First-principles data

Within MACE-MPA-0 (machine-learned potential), WP2 (Cmc21) is found to have an E_form of -0.41 eV per atom.